DFT results

Formula; Symmetry; System; Method; Result
Zr3O2N2I2; P-3m1; -; r2SCAN+rVV10; "mass density 6.17 g/cm3; E_coh per atom 6.33 eV per atom"
monoclinic tritin tetroxide; #12; scheme: MBD-FI, parts: layers; HSE06 without dispersion (on r2SCAN+rVV10's structures); HSE06 interlayer binding energy without van der Waals correction 3.5 meV/Å^2
orthorhombic VSb3S6; #63; -; r2SCAN+rVV10; atomic volume 25.9 Å³ per atom
tetragonal NbMo7Si16; #123; -; r²SCAN; formation energy from the elements -0.46 eV per atom
rhombohedral Ca2Pd3Ge; #166; -; r²SCAN; "shear modulus of elasticity 36 GPa; elastic modulus 97 GPa"
MgSn2P2; R-3m; -; r2SCAN+rVV10; "mass density 4.84 g/cm3; E_coh per atom 3.42 eV per atom; density of states at the Fermi energy 0.194 per eV per atom"
PrBi2O4Cl; P4/mmm; -; r2SCAN+rVV10; bulk modulus B0 78 GPa
delafossite CuScO2; R-3m; -; r²SCAN; bulk modulus B0 150 GPa
LiFeAs; P4/nmm; double counting: fixed, bands: r2scan, kelvin: 600; r2SCAN+DMFT at 600 K with a fixed double counting, paramagnetic; "Eg (DMFT, paramagnetic) 0.0 eV; largest persistent on-site moment along one axis in the paramagnetic DMFT solution 0.50 Bohr magnetons; largest instantaneous local magnetic moment along one axis from DMFT 1.84 Bohr magnetons"
(103) tetragonal FePd6Au surface; #141; -; r²SCAN; specific surface energy 1.53 J m-2
rhombohedral MgNiO2; #166; -; r2SCAN+U; "energy gain ΔE of the spin-spiral (SS) state vs. the lowest collinear state 0.0 meV per magnetic atom; turn angle per unit length of the magnetic spiral 0 ° per nm; spin-spiral turn angle between the closest neighbors that turn, measured from collinear alignment 0.00 degrees; fractional lowering of the spin-twist energy by competing exchange 35 %"
trigonal SrMgZnP2; #156; -; LAK; "mass density 3.58 g/cm3; formation energy with respect to competing phases -3 meV atom⁻¹"